Calculated properties

When a loss peak (mostly the umbrella of CH3 bonded to Ge) in the infrared difference spectrum (after less before, reacting groups only, field normal to the surface, 20 cm-1 line width) of the step CH3* + H* → CH4(g) (at two bonded surface atoms (Ge-CH3 and Ge-H)) on Si(110) with adsorbed H covering the rest of the surface (1.3 nm² cell) is calculated with r²SCAN+rVV10 (remark: not checked against measurements; the product may have lower forms), the integrated IR intensity of a single line as high as the loss peak, per cell is 1.4 km/mol.

We ran r2SCAN on a Ga atom (neighbours O at 1.87, 1.92, 1.96 and 2.02 Å; H at 1.73 Å; nearest metal In at 3.03 Å; 1.73 Å from the defect) at interstitial H (charge -1; as H on metal; nearest metals Ga at 1.7 Å, In at 1.9 Å, In at 2.3 Å, Zn at 3.2 Å and Ga at 3.5 Å) in amorphous InGaZnO_x (In/Ga/Zn molar ratio 3/1/2) (remark: such values missed their lab check; a learned potential made the glass; usually not the lowest form at this charge) and found that its ⁷¹Ga NMR quadrupolar coupling parameter C_Q is 12.3 MHz and its asymmetry parameter η of the electric field gradient tensor is 0.73.

We ran r2SCAN on cleavage along a (110) plane decorated with H interstitials in cubic InP [F-43m, no. 216] (2.03 H per nm² or 1 per 2 primitive cells of the plane, neutral cell, cut between atomic planes 2.09 Å apart, with In and P outermost on both sides) and found that its max. atomic magnetic moment (rigid opening displacement δ = 2.2 Å) is 0.16 Bohr magnetons and its largest local moment μ_max in the unrelaxed, widely separated halves is 0.11 Bohr magnetons.

When the aqueous cleavage of the Ge-O bond of GeH2(GeH3)-OH (a cluster model of germanium) by water (3 further explicit waters, in pure water, associative path) is calculated with ωB97M-V/SMD//B3LYP-D4 (remark: this method missed its lab check), the reactant-complex free energy at 25 °C, referenced to the free reactants is 15.1 kJ mol⁻¹, the ΔG(INT) vs. separated reactants (adduct, 25 °C) is 101.8 kJ mol⁻¹ and the free energy of the product complex with respect to the isolated reactants at 25 °C is 17.4 kJ mol⁻¹.

We ran rev-vdW-DF2 on CCHCHC on Si-terminated hexagonal MoSi2(10-11) and found that its nearest surface Si distance from adsorbate C is 1.83 Å, its nearest surface Mo distance from adsorbate C is 2.25 Å, its length of the longest C-C bond within the adsorbed species is 1.46 Å and its intra-adsorbate C–H bond length is 1.09 Å.

When anatase-phase TiO2 (space group I41/amd) with 3.12% of the O atoms replaced by Cl (1.8×10²¹ cm⁻³) (periodic array of neutral dopants, at the undoped r2SCAN lattice, site symmetry m, no spin-orbit coupling) is calculated with LAK on r²SCAN geometries (remark: not checked against measurements), the Ev(doped) − Ev(undoped) for the lowest sublevel of the split edge is -0.143 eV, the VBM spectral weight (lowest split component) is 33 %, the energy shift upon doping of the second-lowest component of the split valence band maximum is -0.034 eV and the share of the valence-band-edge spectral weight in the second-lowest split level is 41 %.

We ran LAK on r²SCAN geometries on an O atom (bonded to 3 In and 1 Zn; 2.74 Å from the defect) at an O vacancy (charge 0; the missing O was bonded to 2 In and 1 Ga; nearest metals In at 1.6 Å, Ga at 1.7 Å, In at 2.2 Å, In at 3.1 Å and Zn at 3.5 Å) in amorphous In-Ga-Zn oxide (In:Ga:Zn = 3:1:1) (remark: such values missed their lab check; a learned potential made the glass) and found that its ¹⁷O quadrupole coupling C_Q (eQV_zz/h) is 3.56 MHz.

We ran optB88-vdW//rev-vdW-DF2 on I abstraction from CH3CH2I* to give C2H5* and I* on Mo(110) bearing 1.7 PhEt per nm² (1.75 nm² cell, PhEt: ethylbenzene) (remark: the same calculation in rev-vdW-DF2 missed its lab check on clean surfaces' barriers; a structure isn't fully relaxed; the search may have missed a lower arrangement of the layer) and found that its forward activation barrier from the adsorbed reactant is 0.26 eV and its reverse activation energy relative to the separately adsorbed products is 2.20 eV.

When Si3Ge (space group P-4m2) in which Tl replaces 1.04% of the Si atoms (3.8×10²⁰ cm⁻³) (ordered alloy, periodic array of neutral dopants, site beside 2 Si and 2 Ge, at the undoped r2SCAN lattice, site symmetry mm2, no spin-orbit coupling) is calculated with r2SCAN (remark: not checked against measurements; another form is close in energy, and other methods may prefer it), the doping-induced valence band edge shift (aligned at the host cores) is 0.160 eV, the remaining spectral weight at the top of the valence band is 76 %, the Tl share of the VB edge is 7.2 %, the host-core-aligned shift of the conduction band minimum (CBM) with doping is 0.022 eV, the Bloch character retained by the conduction band edge is 98 % and the fraction of the conduction band edge state on thallium is 0.4 %.

When interstitial H near the interface of SiO2 on Si0.75Ge0.25(001) strained to Si (0.6 Å into the amorphous SiO2 from interface 1, bonded to 1 Si at charge +1, bonded to 1 Si at charge -1) is calculated with TASK (remark: one site in one model; includes a wider rearrangement of the stack; its rebonding leaves an atom further out short of a bond; the same calculation in HSE06 missed its lab check), the trap energy ET − EV for the +1/0 transition, with respect to the Si0.75Ge0.25 valence band is 0.27 eV.

We ran ωB97X-D3(BJ) on the gas-phase abstraction Cu(Me-amd) + OH → Cu(CH3NC(CH2)NCH3) + H2O (Me-amd: N,N'-dimethylacetamidinate) and found that its d(C-H) for the reacting bond of reactant 1 is 1.10 Å, its first-reactant Mayer bond order for the C–H bond that undergoes reaction is 0.94, its Cu Hirshfeld charge (first reactant) is 0.38 e and its q_Hirshfeld(C) at the reaction site in the first reactant is -0.11 e.

We ran r2SCAN on an ordered alloy with Sb on 1 of 16 Ru sites in Ru [P63/mmc] (neutral Ru15Sb cell of symmetry P-6m2, in tension along [0001], other stresses relaxed) (remark: run without spin, though a magnetic state lies lower at the highest stress) and found that its interatomic distance for the most elongated Ru–Ru neighbor pair under 0% tensile strain is 2.726 Å, its interatomic distance for the most elongated Ru–Ru neighbor pair under 1% tensile strain is 2.746 Å, its interatomic distance for the most elongated Ru–Ru neighbor pair under 2.5% tensile strain is 2.778 Å, its interatomic distance for the most elongated Ru–Ru neighbor pair under 5% tensile strain is 2.837 Å, its interatomic distance for the most elongated Ru–Ru neighbor pair under 7.5% tensile strain is 2.902 Å and its interatomic distance for the most elongated Ru–Ru neighbor pair under 8.8% tensile strain is 2.943 Å.